Calculated properties

At the DD-r2SCANH level, K₂TiCl₆ (space group I4/m) shows a DD-r2SCANH minimum direct gap minus fundamental gap of 0.01 eV.
According to DD-r2SCANH with spin-orbit coupling, TlAu(SO4)2 (space group C2/m) has a DD-r2SCANH minimum direct gap minus fundamental gap of 0.06 eV.
At the DD-r2SCANH with spin-orbit coupling level, Na₂PdC₂ (space group P3̄m1) shows a DD-r2SCANH minimum direct gap minus fundamental gap of 0.12 eV.
According to DD-r2SCANH with spin-orbit coupling, Cd₃(BO₃)₂ (space group R3̄c) has a DD-r2SCANH minimum direct gap minus fundamental gap of 0.15 eV.
According to DD-r2SCANH with spin-orbit coupling, BaNbSbO₆ (space group Pc) has a DD-r2SCANH minimum direct gap minus fundamental gap of 0.81 eV.
According to DD-r2SCANH with spin-orbit coupling, HgAs2O6 (space group P-31m) has a DD-r2SCANH minimum direct gap minus fundamental gap of 0.86 eV.
According to DD-r2SCANH, Mg(ClO₂)₂ (space group C2) has a DD-r2SCANH minimum direct gap minus fundamental gap of 0.02 eV.
According to DD-r2SCANH with spin-orbit coupling, CsSiPTe (space group Cc) has a DD-r2SCANH minimum direct gap minus fundamental gap of 0.13 eV.
According to DD-r2SCANH with spin-orbit coupling, cubic Cs₂AgSbBr₆ has a DD-r2SCANH minimum direct gap minus fundamental gap of 1.20 eV.
At the DD-r2SCANH with spin-orbit coupling level, Cs2BeH4 (space group C2/m) shows a DD-r2SCANH minimum direct gap minus fundamental gap of 0.02 eV.
At the DD-r2SCANH with spin-orbit coupling level, antiperovskite Mg₃AsN (space group Pm3̄m) shows a DD-r2SCANH minimum direct gap minus fundamental gap of 0.00 eV.
According to DD-r2SCANH with spin-orbit coupling, Ba(OH)Cl (space group P6₃mc) has a DD-r2SCANH minimum direct gap minus fundamental gap of 0.22 eV.
According to DD-r2SCANH with spin-orbit coupling, YSeCl (space group Pmmn) has a DD-r2SCANH minimum direct gap minus fundamental gap of 0.09 eV.
At the DD-r2SCANH with spin-orbit coupling level, MgZrO₃ (space group R3c) shows a DD-r2SCANH minimum direct gap minus fundamental gap of 0.00 eV.
According to DD-r2SCANH with spin-orbit coupling, orthorhombic perovskite LaGaO₃ has a DD-r2SCANH minimum direct gap minus fundamental gap of 0.09 eV.
According to DD-r2SCANH with spin-orbit coupling, PbO (space group P4/nmm) has a DD-r2SCANH minimum direct gap minus fundamental gap of 0.69 eV.